Simulation summary

gas-phase reaction [GaMe2(OH)]2 → 2 GaMe2(OH) by PBE0-D3(BJ) (remark: not checked against measurements) -> ΔH_diss(298 K) 171.5 kJ mol⁻¹, molar reaction entropy Δ_rS_m at 298 K and 1 bar 210 J/(mol K)
gas-phase reaction [Mg(SiMe3)2]2 → 2 Mg(SiMe3)2 by ωB97M(2)//PBE0-D3(BJ) (remark: not checked against measurements) -> ΔH_diss(298 K) 63.3 kJ mol⁻¹
gas-phase reaction [In(vinyl)Cl2]2 → 2 In(vinyl)Cl2 by r2SCAN-D4//PBE0-D3(BJ) (remark: not checked against measurements) -> ΔH_diss(298 K) 125.9 kJ mol⁻¹
the gas-phase reaction Sc2(N(CH3)2)6 → 2 Sc(N(CH3)2)3 by optB88-vdW//PBE0-D3(BJ) (remark: not checked against measurements) -> dissociation enthalpy ΔH_diss at 298 K 244.9 kJ mol⁻¹
gas-phase reaction [Ti(OiPr)4]2 → 2 Ti(OiPr)4 by ωB97M-V//PBE0-D3(BJ) (remark: not checked against measurements) -> ΔH_diss(298 K) 98.0 kJ mol⁻¹, reaction free energy at 298 K and 1 bar 22 kJ mol⁻¹, reaction free energy at 500 K and 1 bar -28 kJ mol⁻¹, reaction free energy at 700 K and 1 bar -74 kJ mol⁻¹
gas-phase reaction [GaH2(SMe)]2 → 2 GaH2(SMe) by ωB97M(2)//PBE0-D3(BJ) (remark: not checked against measurements) -> ΔH_diss(298 K) 146.5 kJ mol⁻¹
gas-phase reaction [Ti(NMe2)4]2 → 2 Ti(NMe2)4 by PBE0-D3(BJ) (remark: not checked against measurements; the dimer is a loose pair) -> ΔH_diss(298 K) 26.8 kJ mol⁻¹, molar reaction entropy Δ_rS_m at 298 K and 1 bar 193 J/(mol K)
the gas-phase reaction [MgI2]2 → 2 MgI2 by PBE0-D3(BJ) (remark: not checked against measurements) -> ΔH_diss(298 K) 146.3 kJ mol⁻¹, molar reaction entropy Δ_rS_m at 298 K and 1 bar 144 J/(mol K)
gas-phase reaction [SrI2]2 → 2 SrI2 by PBE0-D3(BJ) (remark: not checked against measurements) -> ΔH_diss(298 K) 211.9 kJ mol⁻¹, molar reaction entropy Δ_rS_m at 298 K and 1 bar 180 J/(mol K)
gas-phase reaction Zr2F8 → 2 ZrF4 by r2SCAN-D4//PBE0-D3(BJ) (remark: not checked against measurements) -> dissociation enthalpy ΔH_diss at 298 K 94.9 kJ mol⁻¹
gas-phase reaction Sc2Cl6 → 2 ScCl3 by ωB97M-V//PBE0-D3(BJ) (remark: not checked against measurements) -> dissociation enthalpy ΔH_diss at 298 K 196.9 kJ mol⁻¹
gas-phase reaction [Sc(SH)3]2 → 2 Sc(SH)3 by PBE0-D3(BJ) (remark: not checked against measurements) -> ΔH_diss(298 K) 236.9 kJ mol⁻¹, molar reaction entropy Δ_rS_m at 298 K and 1 bar 218 J/(mol K)
gas-phase reaction [GaH2(OH)]2 → 2 GaH2(OH) by CCSD(T)//PBE0-D3(BJ) (remark: not checked against measurements) -> ΔH_diss(298 K) 181.7 kJ mol⁻¹
gas-phase reaction [Ga(NH2)]2 → 2 Ga(NH2) by ωB97M-V//PBE0-D3(BJ) (remark: not checked against measurements) -> ΔH_diss(298 K) 78.2 kJ mol⁻¹, reaction free energy at 298 K and 1 bar 29 kJ mol⁻¹, reaction free energy at 500 K and 1 bar -4 kJ mol⁻¹, reaction free energy at 700 K and 1 bar -36 kJ mol⁻¹
gas-phase reaction [Zr(iPr)4]2 → 2 Zr(iPr)4 by PBE0-D3(BJ) (remark: not checked against measurements; the dimer is a loose pair) -> ΔH_diss(298 K) 32.9 kJ mol⁻¹, molar reaction entropy Δ_rS_m at 298 K and 1 bar 209 J/(mol K)
gas-phase reaction Ti2F8 → 2 TiF4 by r2SCAN-D4//PBE0-D3(BJ) (remark: not checked against measurements) -> dissociation enthalpy ΔH_diss at 298 K 37.1 kJ mol⁻¹
gas-phase reaction [MgMe2]2 → 2 MgMe2 by PBE0-D3(BJ) (remark: not checked against measurements) -> ΔH_diss(298 K) 107.7 kJ mol⁻¹, molar reaction entropy Δ_rS_m at 298 K and 1 bar 126 J/(mol K)
the gas-phase reaction [AgBr]2 → 2 AgBr by CCSD(T)//PBE0-D3(BJ) (remark: not checked against measurements) -> ΔH_diss(298 K) 185.7 kJ mol⁻¹
gas-phase reaction [B(vinyl)3]2 → 2 B(vinyl)3 by r2SCAN-D4//PBE0-D3(BJ) (remark: not checked against measurements; the dimer is a loose pair) -> ΔH_diss(298 K) 16.9 kJ mol⁻¹
gas-phase reaction [Ga(OMe)3]2 → 2 Ga(OMe)3 by PBE0-D3(BJ) (remark: not checked against measurements) -> ΔH_diss(298 K) 197.9 kJ mol⁻¹, molar reaction entropy Δ_rS_m at 298 K and 1 bar 203 J/(mol K)
gas-phase reaction [B(OMe)3]2 → 2 B(OMe)3 by CCSD(T)//PBE0-D3(BJ) (remark: not checked against measurements; the dimer is a loose pair) -> ΔH_diss(298 K) 24.8 kJ mol⁻¹
gas-phase reaction Cu2Cl2 → 2 CuCl by PBE0-D3(BJ) (remark: not checked against measurements) -> dissociation enthalpy ΔH_diss at 298 K 208.7 kJ mol⁻¹, ΔrS at 298 K, 1 bar 139 J/(mol K)
gas-phase reaction [Li(NEt2)]2 → 2 Li(NEt2) by PBE0-D3(BJ) (remark: not checked against measurements) -> ΔH_diss(298 K) 218.9 kJ mol⁻¹, molar reaction entropy Δ_rS_m at 298 K and 1 bar 171 J/(mol K)
gas-phase reaction [InBr]2 → 2 InBr by ωB97M(2)//PBE0-D3(BJ) -> ΔH_diss(298 K) 83.4 kJ mol⁻¹
gas-phase reaction [MoCp(CO)3]2 → 2 MoCp(CO)3 by ωB97M(2)//PBE0-D3(BJ) (remark: not checked against measurements) -> ΔH_diss(298 K) 202.7 kJ mol⁻¹
gas-phase reaction [Au(iPr-fmd)]2 → 2 Au(iPr-fmd), iPr-fmd: N,N'-diisopropylformamidinato by ωB97M(2)//PBE0-D3(BJ) (remark: not checked against measurements) -> ΔH_diss(298 K) 548.8 kJ mol⁻¹
gas-phase reaction [VH4]2 → 2 VH4 by ωB97M(2)//PBE0-D3(BJ) (remark: not checked against measurements; a species has a lower, rearranged form) -> ΔH_diss(298 K) 300.7 kJ mol⁻¹
gas-phase reaction [Cd(NEtMe)2]2 → 2 Cd(NEtMe)2 by PBE0-D3(BJ) (remark: not checked against measurements) -> ΔH_diss(298 K) 141.6 kJ mol⁻¹, molar reaction entropy Δ_rS_m at 298 K and 1 bar 210 J/(mol K)
gas-phase reaction [Ca(acac)2]2 → 2 Ca(acac)2, acac: acetylacetonato by ωB97M-V//PBE0-D3(BJ) (remark: not checked against measurements) -> ΔH_diss(298 K) 171.7 kJ mol⁻¹, reaction free energy at 298 K and 1 bar 116 kJ mol⁻¹, reaction free energy at 500 K and 1 bar 77 kJ mol⁻¹, reaction free energy at 700 K and 1 bar 37 kJ mol⁻¹
gas-phase reaction [LiBr]2 → 2 LiBr by ωB97M-V//PBE0-D3(BJ) -> ΔH_diss(298 K) 198.0 kJ mol⁻¹, reaction free energy at 298 K and 1 bar 158 kJ mol⁻¹, reaction free energy at 500 K and 1 bar 132 kJ mol⁻¹, reaction free energy at 700 K and 1 bar 105 kJ mol⁻¹
the gas-phase reaction [Cu(OiPr)]2 → 2 Cu(OiPr) by CCSD(T)//PBE0-D3(BJ) (remark: not checked against measurements) -> ΔH_diss(298 K) 252.6 kJ mol⁻¹
gas-phase reaction [BiBr3]2 → 2 BiBr3 by PBE0-D3(BJ) (remark: not checked against measurements) -> ΔH_diss(298 K) 48.6 kJ mol⁻¹, molar reaction entropy Δ_rS_m at 298 K and 1 bar 168 J/(mol K)